Calculations on Ni<sub>4</sub>Pt<sub>3</sub>Fe<sub>3</sub>Mn<sub>2</sub> (space group Pm) with GGA-PBEsol yield a heat of formation of -0.10 eV atom⁻¹.
With PBE+D3(BJ), we obtain for NbW3Se8 (space group Pmm2) a heat of formation of -0.62 eV atom⁻¹.
With GGA-PBEsol, we obtain for In4GaP2As3 (space group R3m) a heat of formation of -0.19 eV atom⁻¹.
With GGA-PBE, we obtain for ordered Mg<sub>0.5</sub>Zn<sub>0.5</sub>F<sub>2</sub> (space group P-42<sub>1</sub>m) a heat of formation of -2.90 eV atom⁻¹.